Calculated properties

reaction WH2Cp2(g) + 20 O3(g) → W(s) + 10 CO2(g) + 6 H2(g) + 20 O2(g)
functional: CCSD(T) with measured sublimation enthalpies
298 K reaction enthalpy: -74.47 eV